Within r2SCAN meta-GGA, MgCaSrTeO6 in Cm is found to have a ρ of 5.156 g cm⁻³, a mean nearest-neighbour distance of 2.035 Å, an a-axis lattice constant of 9.578 Å, a lattice parameter b of 5.549 Å, a c-axis length of 5.578 Å and a β (conventional cell) of 125.3 °.

Within DFT (PBEsol), the Y-Sc-Cu compound YScCu2 in P4/mmm is found to have a lowest Γ-point phonon frequency excluding acoustic modes (imaginary reported as negative) of 101.2 1/cm, an ab-plane electron-phonon resistivity at 300 K of 20.98 μΩ cm, a phonon-limited electrical resistivity ρc at 300 K of 26.89 μΩ cm, an electron-phonon coupling strength λ of 0.402 and an electronic MFP λe (T = 300 K) of 5.258 nm.

Within HSE06 hybrid DFT, InScO2 in C2/m is found to have a cell volume per atom of 15.2 Å3/atom.

Cu2SbTe in Amm2 was studied in r2SCAN meta-GGA, where its electron-phonon coupling strength λ equals 0.583 and its electronic MFP λe (T = 300 K) equals 5.718 nm.